Calculated properties

freestanding (001)-oriented ZrO2 thin film 6 cation layers thick, cut from the ferroelectric orthorhombic Pca2_1 phase, polar c axis, 1×2 cell, 2 OH⁻ on the P+ face and 2 H⁺ on the P− face, 2 Sm_Zr + 1 V_O per 53 Å² cell, Sm in the outermost cation layer of the P− face by r2SCAN+rVV10 (remark: not checked against measurements; sensitive to the arrangement of H; the k-mesh can miss a band edge; 4f levels left out) -> ionization potential of the positively poled surface 6.67 eV, ionization potential of the negatively polarized surface 5.84 eV, EA (positive polar face) 2.66 eV, electron affinity χ of the negatively poled surface 1.82 eV, computed band gap E_g (counting any surface states) 4.02 eV
hexagonal La2O3 (P-3m1), Cu on La's site by DFT-r2SCAN (remark: the spin is unsure) -> on-site magnetic moment of Cu in the +4 charge state, integrated over the PAW sphere 0.03 μ_B, on-site magnetic moment of Cu in the +3 charge state, integrated over the PAW sphere 0.02 μ_B, on-site magnetic moment of Cu in the -1 charge state, integrated over the PAW sphere 0.58 μ_B
iridium oxide (P42/mnm, #136), Ga-on-Ir substitution (GaIr), chemical potentials bounded by the elemental phases or spontaneous vacancy formation, competing compounds not considered by PBEsol on r2SCAN geometries (remark: not checked against measurements) -> dissolution energy of Ga from bulk Ga (Ir-rich) -2.65 eV, dissolution energy of Ga from bulk Ga (O-rich) -5.30 eV
GB diffusion of F in the Σ5 (310)[001] symmetric tilt GB of fcc Ir by DFT-r2SCAN (remark: this method missed its lab check) -> segregation energy from the energetically most favorable site in bulk iridium (negative if exothermic) -1.74 eV
rutile tin dioxide (P42/mnm, #136), pair made of an interstitial H atom and a Zn-on-Sn substitution (H_i–Zn_Sn), global-minimum configuration found for each charge state by DFT-HSE06 (remark: not checked against measurements) -> hydrostatic strain-induced shift in formation energy for charge state q = -1 at ΔV/V = -1.5%, with E_F at the valence band maximum 64 meV, hydrostatic strain-induced shift in formation energy for charge state q = -1 at ΔV/V = +1.5%, with E_F at the valence band maximum -71 meV, ΔE_form (-2% biaxial strain, (001) plane, q = -1, E_F at VBM) 153 meV, ΔE_form (+2% biaxial strain, (001) plane, q = -1, E_F at VBM) -189 meV, ΔE_form (-1% strain, uniaxial stress ∥ [100], q = -1, E_F at VBM, most stable orientation) 13 meV, ΔE_form (+1% strain, uniaxial stress ∥ [100], q = -1, E_F at VBM, most stable orientation) -23 meV
O vacancy with added NH near the interface of SiO2 on the polar faces of 4H-SiC, 0.7 Å from interface 2 on the amorphous SiO2 side, C-face (000-1) 4H-SiC/SiO2 interface by DFT-HSE06 (remark: one site in one model; shallow levels aren't counted) -> stable charge state q at E_F = E_V (4H-SiC) 1 e, stable charge state at the CBM of 4H-SiC 0.00 e
initially bare wurtzite ZnO(10-10) after replacing 3.0 O per nm² by 2 Br apiece, removal of one surface atom as ZnBr2(g), 1.34 nm² supercell by rev-vdW-DF2//r2SCAN+rVV10 (remark: not checked against measurements; a rebuilt layer, which a real surface needn't reach; an upper bound) -> removal energy at the easiest site found, with any ligands taken from the surface 2.18 eV
amorphous Ga-Zn oxide (Ga:Zn = 5:1), O atom (neighbours Ga at 1.81 Å (which has 4 O), Ga at 1.90 Å (4 O), Zn at 1.93 Å (3 O); 2.77 Å from the defect) at an O vacancy holding one H (charge +1; as H on metal; the missing O was bonded to 2 Ga and 1 Zn; nearest metals Ga at 1.6 Å, Zn at 2.3 Å, Ga at 2.8 Å, Ga at 2.8 Å and Ga at 3.2 Å) by DFT-r2SCAN (remark: not checked against measurements; a learned potential made the glass; without the cell's charged background, about 0.2 eV higher per unit of positive charge; with the core hole its sign may differ) -> initial-state contribution to the O 1s binding energy shift from the average over O atoms in the defect-free film 0.61 eV, defect-induced initial-state shift in the O 1s binding energy of the same atom 0.51 eV